Formula & Functional & Remark & Adsorption energy from the free atom (negative if bound) [eV] \\
\hline
individual Cr atom on the (0001) surface of Os & RPBE & the same calculation in r2SCAN+rVV10 missed its lab check on metal adatoms; functionals disagree on its spin & -3.071 \\
a single F adatom on Ru(10-10) & RPBE & not checked against measurements; the program warned about an electronic state; the slab's magnetism may be an artefact & -4.039 \\
Pt monomer on a pseudomorphic Cu monolayer supported on Pt(111) & r2SCAN+rVV10 & this method missed its lab check on metal adatoms; the program warned about an electronic state; the added element's arrangement is assumed & -5.110 \\
single Mn atom adsorbed on the Mo(110) surface at a biaxial tensile strain of 3% & RPBE & the same calculation in r2SCAN+rVV10 missed its lab check on metal adatoms & -2.843 \\